First-principles data

Calculations on Ir(CH2CHCH2)(CO)3(a) → Ir(CH2CHCH)(CO)3(a) + H(a) on the Ir(111) facet with harmonic transition-state theory on rev-vdW-DF2 (remark: this method missed its lab check on barriers; a bond is so stretched that an adsorbate may be little more than its pieces; a ligand is bound by another atom than usual; the barrier may be far too high, as the path may not begin at the reactant's lowest pose; it probably has a faster way to split) yield a log10(k_1/s⁻¹), forward step, T = 200 °C of 7.8, a log10(k_1/s⁻¹), forward step, T = 300 °C of 8.8 and a log10(k_1/s⁻¹), forward step, T = 400 °C of 9.5.
With harmonic transition-state theory on RPBE//rev-vdW-DF2, we obtain for the formation of Al(CH3)2* and H* from AlH(CH3)2* on the Al/Sc-terminated Al3Sc(111) slab with Cl preadsorbed at an areal density of 8.6 nm⁻² (surface cell area 1.16 nm²) (remark: the saddle has no imaginary mode on a rigid slab; the layer rearranges into a higher form than its reference, and a lower one may exist) a log10(k_1/s⁻¹), forward step, T = 200 °C of 12.8, a log10(k_1/s⁻¹), forward step, T = 300 °C of 12.8 and a log10(k_1/s⁻¹), forward step, T = 400 °C of 12.7.
With harmonic transition-state theory on rev-vdW-DF2, we obtain for cleavage of CoCl2* into CoCl* + Cl* on a CoSi2(111) slab terminated by Si and pre-covered by 5.4 CH3 per nm² (surface cell area 1.12 nm²) (remark: this method missed its lab check on clean surfaces' barriers; the surface itself rearranges; the layer rearranges into a lower form than its reference; the saddle has no imaginary mode on a rigid slab) a log10(k_1/s⁻¹), forward step, T = 200 °C of 6.5, a log10(k_1/s⁻¹), forward step, T = 300 °C of 7.6, a log10(k_1/s⁻¹), forward step, T = 400 °C of 8.3 and a log10 of the backward rate constant in site⁻¹ s⁻¹ at 300 °C and unit coverages of 4.3.
Calculations on the reaction NH3* + Cl* → NH2* + HCl* on Mo(321) precovered with 7.2 Cl per nm² (surface cell area 1.11 nm²) with harmonic transition-state theory on optB88-vdW//rev-vdW-DF2 (remark: the same calculation in rev-vdW-DF2 missed its lab check on clean surfaces' barriers; the barrier may be too high, as the path starts above the reactants' lowest state; the layer rearranges into a higher form than its reference, and a lower one may exist) yield a log10 k_fwd (s⁻¹ per site, unit coverages) at 200 °C of -7.6, a log10 k_fwd (s⁻¹ per site, unit coverages) at 300 °C of -4.0, a log10 k_fwd (s⁻¹ per site, unit coverages) at 400 °C of -1.6 and a log10 of the backward rate constant in site⁻¹ s⁻¹ at 300 °C and unit coverages of 5.1.
With harmonic transition-state theory on r²SCAN+rVV10//rev-vdW-DF2, we obtain for the reaction Ru(CH2CHCHCH2)(PhEt)* → Ru(PhEt)* + CH2CHCHCH2* on Ru(0001) precovered with 7.5 H per nm² (1.59 nm² cell, PhEt: ethylbenzene) (remark: the same calculation in rev-vdW-DF2 missed its lab check on clean surfaces' barriers; a bond is so stretched that an adsorbate may be little more than its pieces; the barrier may be far too high, as the path may not begin at the reactant's lowest pose; DFT didn't follow the whole path; may be too fast, as any rise to the separated fragments isn't counted) a log10(k_1/s⁻¹), forward step, T = 200 °C of 0.9, a log10(k_1/s⁻¹), forward step, T = 300 °C of 2.9 and a log10(k_1/s⁻¹), forward step, T = 400 °C of 4.3.
With harmonic transition-state theory on optB88-vdW//rev-vdW-DF2, we obtain for HCO* → CO* + H* on the Al-terminated Ni2Al3(10-11) surface (remark: the same calculation in rev-vdW-DF2 missed its lab check on barriers; a much lower path may exist) a log10(k_1/s⁻¹), forward step, T = 200 °C of -3.1, a log10(k_1/s⁻¹), forward step, T = 300 °C of 0.1, a log10(k_1/s⁻¹), forward step, T = 400 °C of 2.3 and a log10 of the backward rate constant in site⁻¹ s⁻¹ at 300 °C and unit coverages of 7.2.
Calculations on H loss from adsorbed Si3H8 to give SiH3SiHSiH3* and H* on the Co/Si termination of CoSi(100) in the presence of preadsorbed Si (13.7 atoms nm⁻²) (surface cell area 1.17 nm²) with harmonic transition-state theory on rev-vdW-DF2 (remark: this method missed its lab check on clean surfaces' barriers) yield a log10(k_1/s⁻¹), forward step, T = 200 °C of 8.2, a log10(k_1/s⁻¹), forward step, T = 300 °C of 8.9, a log10(k_1/s⁻¹), forward step, T = 400 °C of 9.4, a log10 of the backward rate constant in site⁻¹ s⁻¹ at 300 °C and unit coverages of 0.1 and a log10 of the reactive sticking coefficient at 300 °C of -2.8.
Calculations on the dissociation of adsorbed Ti(CH3)2 into adsorbed Ti(CH2)(CH3) and H on Si/Ti-terminated C54 TiSi2(131) (a < b < c setting) with harmonic transition-state theory on optB88-vdW//rev-vdW-DF2 (remark: the same calculation in rev-vdW-DF2 missed its lab check on barriers; the barrier may be too low, as DFT didn't follow the whole path) yield a log10(k_1/s⁻¹), forward step, T = 200 °C of 3.0, a log10(k_1/s⁻¹), forward step, T = 300 °C of 4.7, a log10(k_1/s⁻¹), forward step, T = 400 °C of 5.9 and a log10 of the backward rate constant in site⁻¹ s⁻¹ at 300 °C and unit coverages of 8.4.
With harmonic transition-state theory on optB88-vdW//rev-vdW-DF2, we obtain for the reaction HCOOH* → HCOO* + H* on Rh(111) precovered with 1.3 hfac per nm² (1.57 nm² cell, hfac: hexafluoroacetylacetonate) (remark: the same calculation in rev-vdW-DF2 missed its lab check on clean surfaces' barriers) a log10(k_1/s⁻¹), forward step, T = 200 °C of 9.5, a log10(k_1/s⁻¹), forward step, T = 300 °C of 10.1, a log10(k_1/s⁻¹), forward step, T = 400 °C of 10.6 and a log10 of the backward rate constant in site⁻¹ s⁻¹ at 300 °C and unit coverages of 5.0.
With harmonic transition-state theory on r²SCAN+rVV10//rev-vdW-DF2, we obtain for cleavage of SiHCl3* into SiHCl2* + Cl* on a Mo3Si(110) slab terminated by Si and pre-covered by 3.7 PF3 per nm² (surface cell area 1.35 nm²) (remark: the same calculation in rev-vdW-DF2 missed its lab check on clean surfaces' barriers; a lower path, on which other bonds change too, may exist) a log10(k_1/s⁻¹), forward step, T = 200 °C of 3.9, a log10(k_1/s⁻¹), forward step, T = 300 °C of 5.2, a log10(k_1/s⁻¹), forward step, T = 400 °C of 6.2 and a log10 of the backward rate constant in site⁻¹ s⁻¹ at 300 °C and unit coverages of 1.9.
With harmonic transition-state theory on RPBE//rev-vdW-DF2, we obtain for the reaction Me-amd* → CH3CNCH3* + CH3N* on Al/Cu-terminated η2-CuAl(001) (axes b < c < a) (Me-amd: N,N'-dimethylacetamidinate) (remark: a much lower path may exist) a log10(k_1/s⁻¹), forward step, T = 200 °C of -2.9, a log10(k_1/s⁻¹), forward step, T = 300 °C of -0.2, a log10(k_1/s⁻¹), forward step, T = 400 °C of 1.8 and a log10 of the backward rate constant in site⁻¹ s⁻¹ at 300 °C and unit coverages of 2.0.
With harmonic transition-state theory on rev-vdW-DF2, we obtain for the reaction Ni(CH2CHCH2)(Cp)* → Ni(CH2CHCH)(Cp)* + H* on Ni/Si-terminated NiSi(111) precovered with 1.9 (Cp) per nm² (surface cell area 1.54 nm²) (remark: this method missed its lab check on clean surfaces' barriers; may be too fast, as any rise to the separated fragments isn't counted) a log10(k_1/s⁻¹), forward step, T = 200 °C of 5.3, a log10(k_1/s⁻¹), forward step, T = 300 °C of 6.7, a log10(k_1/s⁻¹), forward step, T = 400 °C of 7.6 and a log₁₀ of the reaction probability per gas-surface collision at 300 °C, without blocking by the layer of 0.0.